First-principles data

r2SCAN predicts that Ba1 Ga1 Nd1 O4 [P212121] (T = 600 K) has a κL of 1.6 W/m-K, a κL (isotopically pure) of 1.6 W/m-K, a phonon thermal conductivity κph in grains of size 100 nm of 1.4 W/m-K, a lattice thermal diffusivity (D_lat) of 0.62 mm²/s, a CV of 2.65 MJ/(m³ K) and a heat-capacity-weighted anharmonic phonon linewidth as a percentage of frequency of 6.0.

r2SCAN predicts that MgZr2O5 [Cmcm] (at 300 K) has a phonon thermal conductivity along the a axis of 10 W/m-K, a b-direction phonon thermal conductivity kph of 8.1 W/m-K and a c-axis lattice thermal conductivity of 10 W/m-K.

r2SCAN+U gives Cr1 O6 Ti1 W1 [P42nm] (T = 300 K) a phonon thermal conductivity along the a axis of 9.3 W/m-K, a b-direction phonon thermal conductivity kph of 9.3 W/m-K and a c-axis lattice thermal conductivity of 9.3 W/m-K.

r2SCAN+rVV10 gives Cs1 Se3 Y1 Zn1 [Cmcm] (T = 300 K) a κL of 1.7 W/m-K, a κL (isotopically pure) of 1.7 W/m-K, a phonon thermal conductivity κph in grains of size 100 nm of 1.3 W/m-K, a lattice thermal diffusivity (D_lat) of 1.2 mm²/s, a CV of 1.35 MJ/(m³ K) and a heat-capacity-weighted anharmonic phonon linewidth as a percentage of frequency of 2.0.

r2SCAN gives Mo1 O7 Se1 Zn2 [P21] (T = 300 K) a κL of 1.2 W/m-K, a κL (isotopically pure) of 1.2 W/m-K, a phonon thermal conductivity κph in grains of size 100 nm of 1.1 W/m-K, a lattice thermal diffusivity (D_lat) of 0.53 mm²/s, a CV of 2.27 MJ/(m³ K) and a heat-capacity-weighted anharmonic phonon linewidth as a percentage of frequency of 5.1.

r2SCAN+rVV10 gives Br9 Cs5 Nb2 S4 [Immm] (T = 300 K) a phonon thermal conductivity along the a axis of 0.61 W/m-K, a b-direction phonon thermal conductivity kph of 0.45 W/m-K and a c-axis lattice thermal conductivity of 0.44 W/m-K.

r2SCAN+U predicts that Co1 Cs1 F3 [C2/m] (T = 300 K) has a phonon thermal conductivity along the a axis of 1.7 W/m-K, a b-direction phonon thermal conductivity kph of 1.6 W/m-K and a c-axis lattice thermal conductivity of 2.2 W/m-K.

r2SCAN predicts that O4 Se1 Zn1 [Cmcm] (T = 600 K) has a phonon thermal conductivity along the a axis of 2.2 W/m-K, a b-direction phonon thermal conductivity kph of 1.7 W/m-K and a c-axis lattice thermal conductivity of 1.6 W/m-K.

r2SCAN gives BaBiSbO6 [P-31c] (at 600 K) a phonon thermal conductivity along the a axis of 2.9 W/m-K, a b-direction phonon thermal conductivity kph of 2.9 W/m-K and a c-axis lattice thermal conductivity of 1.6 W/m-K.

r2SCAN+U predicts that LiCoPO4 [C2/c] (at 300 K) has a κL of 7.3 W/m-K, a κL (isotopically pure) of 7.3 W/m-K, a phonon thermal conductivity κph in grains of size 100 nm of 5.4 W/m-K, a lattice thermal diffusivity (D_lat) of 2.6 mm²/s, a CV of 2.86 MJ/(m³ K) and a heat-capacity-weighted anharmonic phonon linewidth as a percentage of frequency of 3.3.

r2SCAN predicts that LiBC [P63/mmc] (at 300 K) has a κL of 95 W/m-K, a κL (isotopically pure) of 110 W/m-K, a phonon thermal conductivity κph in grains of size 100 nm of 55 W/m-K, a lattice thermal diffusivity (D_lat) of 33 mm²/s, a CV of 2.87 MJ/(m³ K) and a heat-capacity-weighted anharmonic phonon linewidth as a percentage of frequency of 0.70.

r2SCAN gives E-type Ho2Si2O7 [Pnma] (T = 300 K) a phonon thermal conductivity along the a axis of 4.8 W/m-K, a b-direction phonon thermal conductivity kph of 6.2 W/m-K and a c-axis lattice thermal conductivity of 5.8 W/m-K.

r2SCAN+U predicts that Ni1 O6 Rh1 Ta1 [P42nm] (T = 300 K) has a phonon thermal conductivity along the a axis of 5.8 W/m-K, a b-direction phonon thermal conductivity kph of 5.8 W/m-K and a c-axis lattice thermal conductivity of 6.7 W/m-K.

r2SCAN+rVV10 gives matlockite-type BiOI (T = 300 K) a phonon thermal conductivity along the a axis of 3.7 W/m-K, a b-direction phonon thermal conductivity kph of 3.7 W/m-K and a c-axis lattice thermal conductivity of 0.57 W/m-K.

r2SCAN+U predicts that Ca1 Ni2 O6 Te1 [R3] (T = 300 K) has a κL of 7.5 W/m-K, a κL (isotopically pure) of 7.5 W/m-K, a phonon thermal conductivity κph in grains of size 100 nm of 4.5 W/m-K, a lattice thermal diffusivity (D_lat) of 2.7 mm²/s, a CV of 2.75 MJ/(m³ K) and a heat-capacity-weighted anharmonic phonon linewidth as a percentage of frequency of 1.7.

r2SCAN gives O12 Pt1 Y6 [R-3] (T = 600 K) a phonon thermal conductivity along the a axis of 2.2 W/m-K, a b-direction phonon thermal conductivity kph of 2.2 W/m-K and a c-axis lattice thermal conductivity of 2.5 W/m-K.

r2SCAN+U predicts that Ni2 O7 Sc2 [Fd-3m] (T = 300 K) has a κL of 12 W/m-K, a κL (isotopically pure) of 12 W/m-K, a phonon thermal conductivity κph in grains of size 100 nm of 6.4 W/m-K, a lattice thermal diffusivity (D_lat) of 3.8 mm²/s, a CV of 3.05 MJ/(m³ K) and a heat-capacity-weighted anharmonic phonon linewidth as a percentage of frequency of 2.2.

r2SCAN gives double perovskite Sr2YTaO6 (T = 600 K) a phonon thermal conductivity along the a axis of 1.8 W/m-K, a b-direction phonon thermal conductivity kph of 1.8 W/m-K and a c-axis lattice thermal conductivity of 1.9 W/m-K.

r2SCAN+U gives Nd3FeO6 [Cmc21] (at 600 K) a κL of 2.4 W/m-K, a κL (isotopically pure) of 2.4 W/m-K, a phonon thermal conductivity κph in grains of size 100 nm of 1.9 W/m-K, a lattice thermal diffusivity (D_lat) of 0.91 mm²/s, a CV of 2.61 MJ/(m³ K) and a heat-capacity-weighted anharmonic phonon linewidth as a percentage of frequency of 4.8.

r2SCAN+rVV10 predicts that Ag2 Cu1 Ta1 Te4 [P-42m] (T = 300 K) has a phonon thermal conductivity along the a axis of 2.6 W/m-K, a b-direction phonon thermal conductivity kph of 2.6 W/m-K and a c-axis lattice thermal conductivity of 3.4 W/m-K.

r2SCAN predicts that Bi2 Cl1 O4 Pr1 [P4/mmm] (T = 300 K) has a κL of 5.3 W/m-K, a κL (isotopically pure) of 5.3 W/m-K, a phonon thermal conductivity κph in grains of size 100 nm of 4.1 W/m-K, a lattice thermal diffusivity (D_lat) of 2.6 mm²/s, a CV of 2.02 MJ/(m³ K) and a heat-capacity-weighted anharmonic phonon linewidth as a percentage of frequency of 3.4.

r2SCAN gives Mg2 S8 Ti1 Y3 [R-3m] (T = 300 K) a phonon thermal conductivity along the a axis of 7.1 W/m-K, a b-direction phonon thermal conductivity kph of 7.1 W/m-K and a c-axis lattice thermal conductivity of 7.0 W/m-K.

r2SCAN predicts that rocksalt NaF (T = 300 K) has a κL of 19 W/m-K, a κL (isotopically pure) of 19 W/m-K, a phonon thermal conductivity κph in grains of size 100 nm of 15 W/m-K, a lattice thermal diffusivity (D_lat) of 6.3 mm²/s, a CV of 3.06 MJ/(m³ K) and a heat-capacity-weighted anharmonic phonon linewidth as a percentage of frequency of 2.2. When NaF (Fm-3m) is measured, the thermal conductivity is 10.5 W/(m K) (273 K, sample pressed at 8000 atm).

r2SCAN+rVV10 predicts that Cs1 Nd1 S2 [P63/mmc] (T = 600 K) has a phonon thermal conductivity along the a axis of 1.9 W/m-K, a b-direction phonon thermal conductivity kph of 1.9 W/m-K and a c-axis lattice thermal conductivity of 1.1 W/m-K.

r2SCAN predicts that Cu6SnWSe8 [F-43m] (at 600 K) has a κL of 2.6 W/m-K, a κL (isotopically pure) of 2.7 W/m-K, a phonon thermal conductivity κph in grains of size 100 nm of 1.4 W/m-K, a lattice thermal diffusivity (D_lat) of 1.5 mm²/s, a CV of 1.82 MJ/(m³ K) and a heat-capacity-weighted anharmonic phonon linewidth as a percentage of frequency of 6.2.

r2SCAN gives Cd2 K2 O3 [P21/c] (T = 300 K) a κL of 1.0 W/m-K, a κL (isotopically pure) of 1.0 W/m-K, a phonon thermal conductivity κph in grains of size 100 nm of 0.96 W/m-K, a lattice thermal diffusivity (D_lat) of 0.49 mm²/s, a CV of 2.04 MJ/(m³ K) and a heat-capacity-weighted anharmonic phonon linewidth as a percentage of frequency of 7.6.

r2SCAN predicts that Ba2Pd(AsO4)2 [C2/m] (at 300 K) has a phonon thermal conductivity along the a axis of 2.4 W/m-K, a b-direction phonon thermal conductivity kph of 3.3 W/m-K and a c-axis lattice thermal conductivity of 2.3 W/m-K.

r2SCAN predicts that Cr2 Mg1 S8 V2 [Imm2] (T = 300 K) has a phonon thermal conductivity along the a axis of 1.8 W/m-K, a b-direction phonon thermal conductivity kph of 1.5 W/m-K and a c-axis lattice thermal conductivity of 1.4 W/m-K.

r2SCAN predicts that α-BaZn2As2 [Pnma] (at 300 K) has a κL of 2.2 W/m-K, a κL (isotopically pure) of 2.2 W/m-K, a phonon thermal conductivity κph in grains of size 100 nm of 1.6 W/m-K, a lattice thermal diffusivity (D_lat) of 1.3 mm²/s, a CV of 1.72 MJ/(m³ K) and a heat-capacity-weighted anharmonic phonon linewidth as a percentage of frequency of 1.9.

r2SCAN predicts that CaAl2SiN4 [Pmn21] (at 600 K) has a κL of 14 W/m-K, a κL (isotopically pure) of 14 W/m-K, a phonon thermal conductivity κph in grains of size 100 nm of 8.6 W/m-K, a lattice thermal diffusivity (D_lat) of 4.4 mm²/s, a CV of 3.17 MJ/(m³ K) and a heat-capacity-weighted anharmonic phonon linewidth as a percentage of frequency of 1.2.

r2SCAN gives B4 F2 Gd4 O11 [C2/c] (T = 600 K) a κL of 1.3 W/m-K, a κL (isotopically pure) of 1.3 W/m-K, a phonon thermal conductivity κph in grains of size 100 nm of 1.3 W/m-K, a lattice thermal diffusivity (D_lat) of 0.38 mm²/s, a CV of 3.47 MJ/(m³ K) and a heat-capacity-weighted anharmonic phonon linewidth as a percentage of frequency of 5.8.

r2SCAN+rVV10 predicts that PdTi2S6 [P-1] (at 600 K) has a phonon thermal conductivity along the a axis of 7.7 W/m-K, a b-direction phonon thermal conductivity kph of 1.3 W/m-K and a c-axis lattice thermal conductivity of 2.9 W/m-K.